gas-phase dissociative electron attachment e⁻ + SiH2F(NsBu2) → SiH2(NsBu2) + F⁻
functional: ωB97M-V//ωB97X-D3(BJ)
remark: not checked against measurements
thermochemical threshold at 0 K: 3.37 eV

θ-Al₂O₃, O-site vacancy (V_O), charge +1, spin 1/2, on the O site with 3 Al at a mean 1.83 Å, about Cs symmetry, nucleus: O with 3 Al at 1.74 to 1.89 Å, 1.74 Å from the atom with the most spin, mean of 2 alike
functional: DD-PBE0 on HSE06 geometries
remark: this charge is never the stable one
¹⁷O isotropic hyperfine coupling constant: -29.1 MHz
anisotropic part b of the ¹⁷O hyperfine interaction (A∥ = a_iso + 2b): -6.06 MHz
nuclear quadrupole coupling constant of ¹⁷O: 4.02 MHz
Voronoi spin population of the atom: 0.038 electrons

amorphous SiO₂ with 4.1 OH/nm², bis(ethylcyclopentadienyl)ruthenium adsorbed on a full inhibitor layer of 1,3-diisopropylimidazol-2-ylidene (bound by IiPr + H* → C9H17N2*; 0.7 per nm²), 1.45 nm² cell, gas at 10 Pa
functional: transition-state theory on HSE06-D3(BJ)//r2SCAN+rVV10
remark: not checked against measurements; one patch of a glass that a learned potential made; the slab has a lower form; with estimated vibrations
log10 of the equilibrium site occupancy (fraction of sites) by the intact molecule at 250 °C, neglecting reactions: -6.0

clean TiN(100), tricarbonyl(trimethylenemethane)ruthenium adsorbed on a full inhibitor layer of 1,2,4-triazole (bound by triazole → C2H2N3* + ½ H2; 5.6 per nm²), less one molecule per cell,, 1.78 nm² cell
functional: r2SCAN+rVV10
remark: not checked against measurements
molecular adsorption energy (negative if bound): -0.97 eV

beta-Si3N4 in P63/m, vacancy of N next to interstitial H, charge +2, Cs symmetry
functional: HSE06 at r2SCAN's lattice
mean H–Si distance (defect H to 2 Si neighbours): 1.767 Å

GaN with dual cation substitution by Zn (12.5%) and Ti (12.5%) in the layered-hexagonal (h-BN-type) phase, layers held planar, stress-free, one quasi-random Ga36Zn6Ti6N48 cell
functional: r2SCAN+rVV10
crystal volume per cation-sublattice site: 22.33 Å³
lattice constant ratio (c/a): 1.395

amorphous InGaZnO₄ cooled from the melt at 3 K/ps, O atom (bonded to 1 In, 1 Ga and 1 Zn; 3.49 Å from the defect) at an O vacancy holding one H (charge -1; as H on metal; the missing O was bonded to 1 Ga and 2 Zn; nearest metals Ga at 1.8 Å, Zn at 2.0 Å, Zn at 2.7 Å, Ga at 3.0 Å and Ga at 3.3 Å)
functional: HSE06 on r2SCAN geometries
remark: such values missed their lab check; a learned potential made the glass; metals trap two of the electrons, and in HSE06 such forms are almost never as stable as charge +1; includes a lasting rearrangement of the glass
¹⁷O C_Q: 4.55 MHz

aqueous cleavage of the Si-P bond of SiH2(OH)-PH2 (a cluster model of phosphorus-doped silicon) by F⁻, 3 further explicit waters, etchant at 1 mol/L, associative path
functional: ωB97M-V/SMD//B3LYP-D4
remark: this method missed its lab check
ΔE_elec of the product complex vs. separated reactants: -96.0 kJ mol⁻¹